DFT results

compound & symmetry & case & method & remark & theoretical band gap [eV] & measured \\
\hline
La$_{5}$ZnPb$_{3}$ & P6$_{3}$/mcm & - & HISS & - & 0.0 & - \\
SrMgSn & Pnma & (0 1 0) face, 7.3 Å slab & mBEEF & doubtful: the gap is so narrow that the bands may be crossed or inverted & 0.1 & - \\
Ag$_{8}$Al & I4/mmm & (0 0 1) face, 4.1 Å slab & DFT (PBEsol) & - & 0.0 & - \\
Pb4SnTe5 & I4/mmm & (100) surface, 6.8 Å film & HSE06 hybrid DFT & - & 0.0 & Pb0.8Sn0.2Te (alloy, Fm-3m): band gap 0.21 eV (300 K, p-type, electrolyte contact, near-surface region, capacitance-voltage extrapolation) \\
Ni$_{2}$PtF$_{8}$ & - & (001)-cut slab, thickness t ≈ 8 Å (ordered-cell indices), H substitution at the outermost F sites & HISS & - & 6.0 & - \\
NbNi & P4/mmm & (1 1 0) face, 7.6 Å slab & HSE06 hybrid DFT & - & 0.0 & - \\
Sr$_{2}$AlGeAs & P2$_{1}$/m & (1 0 0) face, 14.6 Å slab & GW (G₀W₀@r2SCAN) & - & 0.7 & - \\
FeCo$_{4}$ & I4/m & (1 0 1) face, 7.6 Å slab & HSE06 hybrid DFT & - & 0.0 & - \\
WTiSiGe$_{3}$ & C2 & (1 0 0) face, 10.5 Å slab & r2SCAN meta-GGA & - & 0.0 & - \\
MgCd3Te4 & Cm & (010) surface, 6.9 Å film & HSE06 hybrid DFT & - & 2.8 & - \\
ordered In$_{0.5}$Ga$_{0.5}$Bi & C2/m & (1 1 0) face, 12.8 Å slab & DFT (PBEsol) & - & 0.0 & - \\
Ca$_{3}$Pd$_{2}$Au & - & (110)-cut slab, ~7 Å thick, outermost Au replaced by Ag & HSE06 hybrid DFT & - & 0.0 & - \\
NiBi$_{4}$ & P4/nbm & - & HISS+SOC & - & 0.0 & - \\
Cu$_{2}$BiF$_{8}$ & C2/m & - & rev-vdW-DF2 & - & 0.0 & - \\
SrPd$_{2}$Al & Pmmn & (0 1 0) face, 6.9 Å slab & HSE06 hybrid DFT & - & 0.0 & - \\
Ag2RhCl6 & R-3 & sheet, 2 layers & BEEF-vdW & - & 0.0 & - \\